| compound | symmetry | case | method | remark | result |
|---|---|---|---|---|---|
| N interstitial near the Si4O5N2–Si(001) interface | - | 1.5 Å into Si from interface 2, q=+1 bonding 3 Si, q=-1 bonding 2 Si, EF at VBM(Si), N2 molecule reservoir | DFT (r2SCAN) | one site in one model; not checked against measurements | ΔHf (q = -1) 0.42 eV |
| dissociation of adsorbed H2O into adsorbed OH and H on Mo(110) with 1.7 preadsorbed ethylbenzene molecules per nm² | - | 1.75 nm² cell, PhEt: ethylbenzene | r2SCAN+rVV10//rev-vdW-DF2 | the same calculation in rev-vdW-DF2 missed its lab check on clean surfaces' barriers; the search may have missed a lower arrangement of the layer; the clean surface's cell may differ in width | coverage-induced shift of the transition-state energy from its clean-surface value, both relative to the gas phase 0.26 eV |
| B4 ZnO | - | Zn-site vanadium, q = +1, spin state 2S = 2 | DFT (r2SCAN) | - | off-center displacement of V 0.04 angstrom |
| NiAl | Pm-3m | randomly placed Cu atoms on Ni sites, 25.0 per 100 lattice sites, or 50% of the Ni sites | DFT (PBEsol) | - | theoretical density 5.99 g/cm³; relative volume difference from the pristine crystal with the same number of sites (uncertain by 0.5 percentage points or more) 4.7 % |